DFT results

With HSE06 on r2SCAN geometries, we obtain for an O atom (of a hydroxyl; neighbours Zn at 1.97 Å (which has 4 O), Zn at 2.05 Å (4 O), In at 2.22 Å (5 O); H at 0.984 Å; 0.98 Å from the defect) at an O vacancy holding two H (charge +2; as one H on metal and a hydroxyl; the missing O was bonded to 3 Ga; nearest metals Ga at 1.6 Å, Ga at 2.1 Å, Ga at 2.7 Å, Ga at 2.9 Å and In at 3.4 Å) in amorphous InGaZnO4 (cooled at 3 K/ps) (remark: such values missed their lab check; a learned potential made the glass; includes a lasting rearrangement of the glass) a quadrupole coupling C_Q of ¹⁷O of -4.76 MHz and a field-gradient asymmetry η of 0.23.
Calculations on an O atom (bonded to 2 In and 1 Zn at 1.89 to 2.18 Å) in amorphous In-Ga-Zn-O (In:Ga:Zn = 1:3:2) (defect-free, quenched sample 1) with r²SCAN (remark: such values missed their lab check; a learned potential made the glass) yield a quadrupole coupling C_Q of ¹⁷O of -2.12 MHz and a field-gradient asymmetry η of 0.80.
With r²SCAN, we obtain for an O atom (bonded to 4 In; 2.73 Å from the defect) at an O vacancy (charge 0; the missing O was bonded to 3 In and 1 Zn; nearest metals Zn at 1.8 Å, In at 1.9 Å, In at 2.1 Å, In at 2.2 Å and In at 3.6 Å) in amorphous In-Ga-Zn-O (In:Ga:Zn = 2:1:1) (remark: such values missed their lab check; a learned potential made the glass; includes a lasting rearrangement of the glass) a quadrupole coupling C_Q of ¹⁷O of 4.18 MHz and a field-gradient asymmetry η of 0.88.